Computed values

We ran HSE06 on r²SCAN geometries on an In atom (bonded to 5 O; 3.07 Å from the defect) (the lower in coupling of 2 such) at interstitial H (charge -1; as H on metal; nearest metals Ga at 1.7 Å, Ga at 2.0 Å, In at 3.1 Å, In at 3.1 Å and In at 3.3 Å) in amorphous oxide of In and Ga in the atomic ratio 1:1 (remark: such values missed their lab check, which had only other elements; a learned potential made the glass; usually not the lowest form at this charge) and found that its quadrupole coupling C_Q of ¹¹⁵In is -274 MHz. We ran r²SCAN on HSE06 geometries on the (Ga_Zr–C_O) defect complex in baddeleyite (ZrO2) (charge 0, spin 1/2, on the O site with 3 Zr at a mean 2.09 Å, about C1 symmetry, nucleus: O with 3 Zr at 2.10 to 2.19 Å, 2.77 Å from the atom with the most spin) (remark: this charge is never the stable one; in a test radical the isotropic part was over 25% off the all-electron value) and found that its isotropic ¹⁷O hyperfine coupling a is -14.7 MHz and its axial ¹⁷O hyperfine coupling b (A∥ = a + 2b) is -5.97 MHz.